Simulation summary

crystal	symmetry	case	measured	functional	remark	result
BaCu4As2	R-3m	neutral As vacancy, 28-atom cell	-	r²SCAN	-	DOS within ~0.4 eV of EF 0.291 states/eV per atom
Zr8C3N5	Cm	point defect V_C× (site 3 of 3), 48-atom simulation cell	-	r2SCAN+rVV10	-	DOS within ~0.4 eV of EF 0.260 states/eV per atom
Sr3HfAl2O9 (strontium hafnium aluminum oxide)	P-3m1	point defect V_Sr× (site 2 of 2), 45-atom simulation cell	-	WC	-	DOS within ~0.4 eV of EF 0.674 states/eV per atom
MoRh2	P21/m	-	-	WC	-	DOS within ~0.4 eV of EF 0.796 states/eV per atom
NbFe2	Fd-3m	Cu substituting for Fe, 1 in 16	-	HSE06	-	DOS within ~0.4 eV of EF 0.696 states/eV per atom; electron spin polarization in an energy window around EF 31.85 %; maximum local spin moment 2.890 μ_B
PtSnTe (platinum tin telluride)	Pca21	-	-	PBEsol	-	DOS within ~0.4 eV of EF 0.157 states/eV per atom; modulus of rigidity (Hill average) 56.13 GPa; isotropic Young's modulus in the Voigt–Reuss–Hill (VRH) scheme 144.3 GPa; νH 0.286; longitudinal sound velocity vl (polycrystalline) 4.180 km/s; aggregate shear-wave velocity VS 2.290 km/s
A15 Cr3Rh	-	-	-	vdW-DF-cx	-	DOS within ~0.4 eV of EF 1.422 states/eV per atom
CaNi2Zn3	P6/mmm	-	-	WC	-	DOS within ~0.4 eV of EF 0.493 states/eV per atom
Mg2Ti3AlS8 (magnesium titanium aluminum sulfide)	R-3m	point defect V_Ti×, 28-atom simulation cell	-	PBEsol	-	DOS within ~0.4 eV of EF 0.386 states/eV per atom; M_tot per cell 0.000 μ_B; maximum local spin moment 0.000 μ_B
Nb2TaAu2	Fmmm	-	-	PBEsol	-	DOS within ~0.4 eV of EF 0.642 states/eV per atom
Mo4NiCuAl10 intermetallic	Pmmm	-	-	PBEsol	-	DOS within ~0.4 eV of EF 0.465 states/eV per atom
Ni2AuIn intermetallic	P4/mmm	point defect V_Ni×, 32-atom simulation cell	-	r2SCAN+rVV10	doubtful: the average over energy may be far from the value at the Fermi level itself, and can even change the other way	DOS within ~0.4 eV of EF 0.537 states/eV per atom
MgRh2Al intermetallic	Fm-3m	point defect V_Mg×, 32-atom simulation cell	-	MS-PBEl	-	DOS within ~0.4 eV of EF 0.383 states/eV per atom
α-MoB2	P6/mmm	point defect K_Mo, 1 of 8 replaced	-	PBEsol	-	DOS within ~0.4 eV of EF 0.428 states/eV per atom
Pt2CuAl3 intermetallic	P4/mmm	-	-	AM05	-	DOS within ~0.4 eV of EF 0.290 states/eV per atom
Sr2RuRhGe2	P-4m2	-	-	HSE06	-	DOS within ~0.4 eV of EF 0.433 states/eV per atom
fluorite-type CoSi2	-	-	Young's modulus = 160 GPa, C11 = 225 GPa (single crystal, 298 K, ultrasonic), C12 = 138 GPa (single crystal, 298 K, ultrasonic), C44 = 84 GPa (single crystal, 298 K, ultrasonic)	LDA	-	DOS within ~0.4 eV of EF 0.310 states/eV per atom; modulus of rigidity (Hill average) 84.92 GPa; isotropic Young's modulus in the Voigt–Reuss–Hill (VRH) scheme 223.4 GPa; elastic stiffness c11 285.5 GPa; elastic stiffness c12 160.0 GPa; elastic stiffness c44 104.0 GPa
ZrPdIn5 intermetallic	P4/mmm	point defect In_i×, 28-atom simulation cell	-	r²SCAN	-	DOS within ~0.4 eV of EF 0.468 states/eV per atom
Ba2Mg3In4Al	P-4m2	-	-	PBEsol	-	DOS within ~0.4 eV of EF 0.444 states/eV per atom
Au2CuIn2Sn intermetallic	P-4m2	point defect Pb_In (4-fold site), 1 of 8 replaced	-	HISS	-	DOS within ~0.4 eV of EF 0.304 states/eV per atom
AgGa7 intermetallic	Fm-3m	-	-	LDA	doubtful	DOS within ~0.4 eV of EF 0.411 states/eV per atom
Zr3PtCu2Al3	P31m	neutral Zr vacancy, 27-atom cell	-	r2SCAN+SOC	-	DOS within ~0.4 eV of EF 0.589 states/eV per atom
Ti2TaMoCo8	Pmm2	-	-	LDA	-	DOS within ~0.4 eV of EF 1.522 states/eV per atom; maximum local spin moment 0.001 μ_B
Sc3ZnO (scandium zinc oxide)	Pm-3m	-	-	PBEsol	-	DOS within ~0.4 eV of EF 0.479 states/eV per atom; modulus of rigidity (Hill average) 81.98 GPa; isotropic Young's modulus in the Voigt–Reuss–Hill (VRH) scheme 197.1 GPa; elastic stiffness c11 225.6 GPa; elastic stiffness c12 52.66 GPa; elastic stiffness c44 79.12 GPa